DFT results

face-centered cubic rhodium, substitutional zinc dopant (ZnRh), 1 in 27 | DFT-PBEsol | density of states N(E) averaged over approximately E_F ± 0.4 eV: 1.386 states/eV per atom
ordered Cu₂ZnSn₀.₅Ge₀.₅Se₄ (Amm2) | DFT-PBEsol | mean atomic volume: 22 Å³/atom
chromium cobalt gallium oxide Cr₂CoGaO₆ (R3) | DFT-PBEsol | shear modulus (VRH average): 106.5 GPa | Hill Young's modulus E_H: 278.4 GPa | c11: 384.9 GPa | c12: 178.0 GPa
V2Pt3 (I4/mmm), (110) surface, 7.6 Å film | HSEsol | E_vac − E_F: 5.0 eV